With DFT (r2SCAN), we obtain for FeAl2B2 (P4/mbm) a root-mean-square displacement of Fe along one axis at 0 K of 0.037 angstrom, a root-mean-square displacement of Al along one axis at 0 K of 0.046 angstrom and a root-mean-square displacement of B along one axis at 0 K of 0.054 angstrom.

Calculations on Ba2MnAs2 (Ibam) with r2SCAN+rVV10 yield a root-mean-square displacement of Ba along one axis at 0 K of 0.042 angstrom, a root-mean-square displacement of Mn along one axis at 0 K of 0.048 angstrom and a root-mean-square displacement of As along one axis at 0 K of 0.046 angstrom.

Calculations on K2Cd(CO3)2 (R-3m) with DFT (r2SCAN) yield a root-mean-square displacement of K along one axis at 0 K of 0.060 angstrom, a root-mean-square displacement of Cd along one axis at 0 K of 0.040 angstrom, a root-mean-square displacement of C along one axis at 0 K of 0.054 angstrom and a root-mean-square displacement of O along one axis at 0 K of 0.069 angstrom.

Calculations on SrCa4O5 (C2/m) with DFT (r2SCAN) yield a root-mean-square displacement of Sr along one axis at 0 K of 0.037 angstrom, a root-mean-square displacement of Ca along one axis at 0 K of 0.045 angstrom and a root-mean-square displacement of O along one axis at 0 K of 0.058 angstrom.

With DFT (r2SCAN), we obtain for Na2CoS2 (Ibam) a root-mean-square displacement of Na along one axis at 0 K of 0.075 angstrom, a root-mean-square displacement of Co along one axis at 0 K of 0.049 angstrom and a root-mean-square displacement of S along one axis at 0 K of 0.058 angstrom.

With r2SCAN+rVV10, we obtain for CsLiBr2 (P4/nmm) a root-mean-square displacement of Cs along one axis at 0 K of 0.051 angstrom, a root-mean-square displacement of Li along one axis at 0 K of 0.103 angstrom and a root-mean-square displacement of Br along one axis at 0 K of 0.057 angstrom.

With r2SCAN+rVV10, we obtain for PdSnSe3 (C2/m) a root-mean-square displacement of Pd along one axis at 0 K of 0.040 angstrom, a root-mean-square displacement of Sn along one axis at 0 K of 0.041 angstrom and a root-mean-square displacement of Se along one axis at 0 K of 0.046 angstrom.

Calculations on Sr7Sn(BO3)6 (R-3) with DFT (r2SCAN) yield a root-mean-square displacement of Sr along one axis at 0 K of 0.042 angstrom, a root-mean-square displacement of Sn along one axis at 0 K of 0.031 angstrom, a root-mean-square displacement of B along one axis at 0 K of 0.054 angstrom and a root-mean-square displacement of O along one axis at 0 K of 0.061 angstrom.